Simulation summary

| Formula | Space group | Case | Functional | Remark | Result |
|---|---|---|---|---|---|
| Mg2In9Sn | P4/mmm | Al substituting for Mg, 1 in 4 | LDA | - | density of states within about 0.4 eV of the Fermi level 0.427 states/eV per atom |
| rhombohedral In$_5$NP$_3$As | No. 160 | (11$\bar{2}$0) face, 6.1 Å thin film | TM | - | ionization energy 5.04 eV |
| monoclinic K$_2$Mg$_3$SiP$_4$ | No. 5 | Cu on the Mg site ($\mathrm{Cu_{Mg}}$) (site 1 of 3), 1 out of 9 | PBEsol | - | substitution energy 1.52 eV |
| Sc2AsTe | P63/mmc | (11-20) surface, 5.9 Å film | HSE12 | - | calculated band gap 0.00 eV |
| orthorhombic La$_2$FeGe$_4$ | No. 38 | (110) face, 7.6 Å thin film | r²SCAN | - | density of states within about 0.2 eV of the Fermi level 0.340 states/eV per atom; spin polarisation near the Fermi level -9.34 %; largest spin moment on one atom 2.792 μB |
| orthorhombic GeSi$_6$C | No. 38 | neutral Si vacancy ($\mathrm{V_{Si}}$) (next to 1 C), relative to the pure elements, supercell of 64 atoms | PET-OMat-S (machine-learned potential) | - | formation energy 1.86 eV |
| trigonal Au$_7$In$_3$ | No. 165 | - | revTPSS | doubtful: it includes the strain energy of another functional's geometry | formation energy -0.14 eV/atom |
| TaWMo4 | Cmmm | (100) surface, 4.5 Å film | r²SCAN | - | mean distance to the nearest neighbour 2.578 Å; distance between the film's outermost nuclei 2.340 Å; shortest distance between two atoms 2.556 Å |
| orthorhombic Ni$_3$Ge | No. 59 | (100) face, 8.1 Å thin film | HSE06 | - | density of states within about 0.2 eV of the Fermi level 0.459 states/eV per atom |
| 1T-ZrTe$_2$ | - | Ag on the Zr site ($\mathrm{Ag_{Zr}}$), 1 out of 9 | rVV10 | - | density of states within about 0.4 eV of the Fermi level 0.434 states/eV per atom |
| tetragonal Mg$_{12}$RhIn$_3$ | No. 123 | Al on the In site ($\mathrm{Al_{In}}$) (site 2 of 2), dopant: Al, 8.33% | PBEsol | - | density of states within about 0.4 eV of the Fermi level 0.415 states/eV per atom |
| cubic WRuGe$_2$ | No. 225 | - | r²SCAN | - | lattice constant a 6.133 Å; density 12.39 g/cm³; mean distance to the nearest neighbour 2.656 Å; shortest distance between two atoms 2.656 Å |